Simulation summary

Task: estimate the CCSD(T)//PBE0-D3(BJ) result for the gas-phase reaction AlMe2(nBu) → AlHMe2 + C4H8 (C4H8: 1-butene) (remark: the same calculation in ωB97M-V missed its lab check).
Answer: activation enthalpy at 298 K (one step) 121.3 kJ/mol

Q: What does PBE0-D3(BJ) give for the gas-phase reaction As(NHMe)3 → AsH(NHMe)2 + HN=CH2 (remark: not checked against measurements)?
A: The activation enthalpy at 298 K (one step) is 204.7 kJ/mol and the activation entropy at 298 K and 1 bar (one step) is -3 J/(mol K).

Q: What does PW6B95-D3(BJ)//ωB97X-D3(BJ) give for the gas-phase ligand exchange SiH(N(CH3)2)3 + AlH3 → SiH2(N(CH3)2)2 + AlH2(N(CH3)2) (remark: not checked against measurements; the saddle lies below the separated products)?
A: The activation enthalpy at 298 K (from separated reactants, singlet path) is -71.4 kJ/mol.

Task: estimate the r2SCAN-D4//PBE0-D3(BJ) result for the gas-phase reaction GaMe2(NMe2) → GaHMe2 + MeN=CH2 (remark: not checked against measurements).
Answer: activation enthalpy at 298 K (one step) 149.3 kJ/mol

Q: What does r2SCAN-D4//ωB97M-V give for the gas-phase reaction Se(NEt2)2 + NH3 → Se(NH2)(NEt2) + HNEt2 (remark: not checked against measurements; the barrier from the reactants' complex may be much higher)?
A: The activation enthalpy at 298 K (one step, from separated reactants) is 115.5 kJ/mol.

Q: What does r2SCAN-D4//PBE0-D3(BJ) give for the gas-phase reaction Ta(NtBu)(OtBu)3 → Ta(NtBu)(OH)(OtBu)2 + Me2C=CH2 (remark: not checked against measurements)?
A: The activation enthalpy at 298 K (one step) is 213.3 kJ/mol.

Task: estimate the ωB97M-V//PBE0-D3(BJ) result for the gas-phase reaction Rh(allyl)(C2H4)2 + NH3 → Rh(NH2)(C2H4)2 + propene (remark: not checked against measurements; the saddle lies below the separated products; the barrier from the reactants' complex may be much higher).
Answer: activation enthalpy at 298 K (one step, from separated reactants) 94.1 kJ/mol, Gibbs energy of activation at 298 K and 1 bar (one step, from separated reactants) 141 kJ/mol, Gibbs energy of activation at 500 K and 1 bar (one step, from separated reactants) 174 kJ/mol and Gibbs energy of activation at 700 K and 1 bar (one step, from separated reactants) 206 kJ/mol

Task: estimate the ωB97M(2)//PBE0-D3(BJ) result for the gas-phase reaction SiMe(NMe2)3 + NH3 → SiMe(NH2)(NMe2)2 + HNMe2 (remark: not checked against measurements; the barrier from the reactants' complex may be much higher).
Answer: activation enthalpy at 298 K (one step, from separated reactants) 151.6 kJ/mol

Q: What does ωB97M(2)//PBE0-D3(BJ) give for the gas-phase reaction WBr6 + H2O → WBr5(OH) + HBr (remark: not checked against measurements; the barrier from the reactants' complex may be much higher)?
A: The activation enthalpy at 298 K (one step, from separated reactants) is 79.0 kJ/mol.

Task: estimate the CCSD(T)//PBE0-D3(BJ) result for the gas-phase reaction CH3C(NH)NH2 → CH3CN + NH3 (remark: the same calculation in ωB97M-V missed its lab check on main-group barriers).
Answer: activation enthalpy at 298 K (one step) 260.1 kJ/mol

Task: estimate the r2SCAN-D4//ωB97X-D3(BJ) result for the gas-phase formation of In(SiHCl₂)(CH₃)₂ and CH₄ from In(CH₃)₃ and SiH₂Cl₂ by silylation (remark: not checked against measurements).
Answer: activation enthalpy at 298 K (from separated reactants, singlet path) 116.5 kJ/mol

Q: What does r2SCAN-D4//ωB97X-D3(BJ) give for the gas-phase silylation CoCp2 + SiH4 → Co(SiH3)Cp + CpH (remark: not checked against measurements; the saddle lies below the separated products)?
A: The activation enthalpy at 298 K (from separated reactants, quartet path) is 167.9 kJ/mol.

Task: estimate the ωB97M(2)//PBE0-D3(BJ) result for the gas-phase reaction Se(OEt)2 → Se(OH)(OEt) + C2H4 (remark: not checked against measurements).
Answer: activation enthalpy at 298 K (one step) 248.0 kJ/mol

Task: estimate the r2SCAN-D4//PBE0-D3(BJ) result for the gas-phase reaction Ni(EtCp)2 + H2O → Ni(EtCp)(OH) + EtCpH (remark: not checked against measurements; the saddle lies below the separated products; the barrier from the reactants' complex may be much higher).
Answer: activation enthalpy at 298 K (one step, from separated reactants) 79.3 kJ/mol

Task: estimate the r2SCAN-D4//PBE0-D3(BJ) result for the gas-phase reaction Al(NEt2)3 + NH3 → Al(NH2)(NEt2)2 + HNEt2 (remark: not checked against measurements; the saddle lies below the separated products; the reactants first form a complex; the barrier from the reactants' complex may be much higher).
Answer: activation enthalpy at 298 K (one step, from separated reactants) -43.0 kJ/mol

Q: What does optB88-vdW//PBE0-D3(BJ) give for the gas-phase reaction HiPr-amd → CH3CH(CH3)NHC(CH3)NH + CH3CHCH2 (HiPr-amd: N,N'-diisopropylacetamidine) (remark: the same calculation in ωB97M-V missed its lab check on main-group barriers)?
A: The activation enthalpy at 298 K (one step) is 239.8 kJ/mol.

Task: estimate the ωB97M-V//ωB97X-D3(BJ) result for the exchange reaction SiH₂Cl₂(g) + BH₃(g) → SiH₃Cl(g) + BH₂Cl(g) (remark: not checked against measurements).
Answer: activation enthalpy at 298 K (from separated reactants, singlet path) 41.7 kJ/mol

Task: estimate the PBE0-D3(BJ)//ωB97X-D3(BJ) result for the gas-phase reaction HfCl4 + Si(NH2)(OSiH3)3 → Hf(NH2)Cl3 + SiCl(OSiH3)3 (second reactant: a molecular model of an amino group on oxide; surface modeled: silicon oxynitride) (remark: not checked against measurements; the saddle lies below the separated products; another of the model's groups binds in the highest saddle, which may lie too low).
Answer: activation enthalpy at 298 K (from separated reactants, singlet path) -3.1 kJ/mol

Q: What does ωB97M-V//ωB97X-D3(BJ) give for the exchange reaction Ir(CH₂CHCH₂)(CO)₃(g) + AlH₃(g) → IrH(CO)₃(g) + AlH₂(CH₂CHCH₂)(g) (remark: not checked against measurements)?
A: The activation enthalpy at 298 K (from separated reactants, singlet path) is 7.5 kJ/mol.

Task: estimate the r2SCAN-D4//ωB97X-D3(BJ) result for the gas-phase oxidative addition Ir(EtCp) + HI → IrH(EtCp)I (remark: the same calculation in ωB97M-V missed its lab check on activation energies; strong spin-orbit coupling is left out).
Answer: activation enthalpy at 298 K (from separated reactants, triplet path) -104.5 kJ/mol

Task: estimate the ωB97M(2)//PBE0-D3(BJ) result for the gas-phase reaction SeH(nPr) → SeH2 + propene (remark: not checked against measurements).
Answer: activation enthalpy at 298 K (one step) 277.8 kJ/mol

Task: estimate the PBE0-D3(BJ) result for the gas-phase reaction BCl2(NEtMe) → BCl2(NHMe) + C2H4 (remark: not checked against measurements).
Answer: activation enthalpy at 298 K (one step) 336.0 kJ/mol and activation entropy at 298 K and 1 bar (one step) 12 J/(mol K)

Task: estimate the ωB97M-V//ωB97X-D3(BJ) result for the gas-phase protolysis NiCl2 + HCOOH → Ni(HCOO)Cl + HCl (remark: this method missed its lab check on activation energies; the saddle lies below the separated products).
Answer: activation enthalpy at 298 K (from separated reactants, triplet path) -23.6 kJ/mol

Task: estimate the PBE0-D3(BJ) result for the gas-phase reaction PH2(tBu) → PH3 + Me2C=CH2 (remark: not checked against measurements).
Answer: activation enthalpy at 298 K (one step) 262.6 kJ/mol and activation entropy at 298 K and 1 bar (one step) 15 J/(mol K)

Q: What does PBE0-D3(BJ)//ωB97X-D3(BJ) give for the vapor-phase conversion of TaCl₅ to Ta(CH₃CH(CH₃)O)Cl₄ by protonolysis with CH₃CH(CH₃)OH (byproduct HCl) (remark: the same calculation in ωB97M-V missed its lab check on activation energies)?
A: The activation enthalpy at 298 K (from separated reactants, singlet path) is -19.9 kJ/mol.

Task: estimate the r2SCAN-D4//PBE0-D3(BJ) result for the gas-phase reaction BMe2(OMe) → BHMe2 + HCHO (remark: not checked against measurements).
Answer: activation enthalpy at 298 K (one step) 241.7 kJ/mol

Q: What does PBE0-D3(BJ)//ωB97X-D3(BJ) give for the gas-phase abstraction TaH3Cp2 + H → TaH2Cp2 + H2 (remark: the same calculation in ωB97M-V missed its lab check on activation energies; strong spin-orbit coupling is left out)?
A: The activation enthalpy at 298 K (from separated reactants, doublet path) is -6.5 kJ/mol.

Task: estimate the r2SCAN-D4//PBE0-D3(BJ) result for the gas-phase reaction Hf(tBu)(OMe)3 → HfH(OMe)3 + Me2C=CH2 (remark: not checked against measurements).
Answer: activation enthalpy at 298 K (one step) 139.2 kJ/mol

Q: What does r2SCAN-D4//ωB97X-D3(BJ) give for the gas-phase silylation WH2Cp2 + SiH4 → WH(SiH3)Cp2 + H2 (remark: not checked against measurements)?
A: The activation enthalpy at 298 K (from separated reactants, singlet path) is 188.2 kJ/mol.

Q: What does PBE0-D3(BJ) give for the gas-phase reaction ZnMe(StBu) → ZnMe(SH) + Me2C=CH2 (remark: not checked against measurements)?
A: The activation enthalpy at 298 K (one step) is 218.8 kJ/mol and the activation entropy at 298 K and 1 bar (one step) is 24 J/(mol K).

Q: What does PW6B95-D3(BJ)//ωB97X-D3(BJ) give for the gas-phase conversion of HfCl₄ to HfCl₃I via protonolysis by HI with release of HCl (remark: the same calculation in ωB97M-V missed its lab check on activation energies)?
A: The activation enthalpy at 298 K (from separated reactants, singlet path) is 31.5 kJ/mol.

Task: estimate the PBE0-D3(BJ) result for the gas-phase reaction CF3CHCHC(CF3)O → CF2CCHC(CF3)O + HF (remark: the same calculation in ωB97M-V missed its lab check on main-group barriers).
Answer: activation enthalpy at 298 K (one step) 308.2 kJ/mol and activation entropy at 298 K and 1 bar (one step) 2 J/(mol K)